hybrid DFT (HSE06) predicts that the zinc–calcium complex (Zn_Al–Ca_Al) in AlN (aluminum nitride) (charge 0, spin 1, about C1 symmetry, nucleus: Al with 4 N at 1.86 to 1.89 Å, 3.99 Å from the atom with the most spin) has an aluminum-27 nuclear quadrupole coupling eQV_zz/h of -3.71 MHz, a quadrupole asymmetry parameter of 0.57, a Voronoi spin population of the atom of -0.002 electrons, a net s-electron spin within the atom's projector augmented-wave sphere of -0.003 electrons, an atomic p spin population ρp (PAW sphere) of -0.006 electrons and an integrated d spin density inside the atomic PAW sphere of 0.004 electrons.
hybrid DFT (HSE06) predicts that substitutional cobalt on the aluminum site in α-alumina in R-3c, No. 167 (charge +1, spin 1/2, about C3 symmetry, nucleus: Al with 6 O at 1.84 to 2.04 Å, 3.57 Å from the atom with the most spin, mean of 3 alike) has an aluminum-27 nuclear quadrupole coupling eQV_zz/h of 3.45 MHz, a quadrupole asymmetry parameter of 0.23 and a Voronoi spin population of the atom of 0.001 electrons.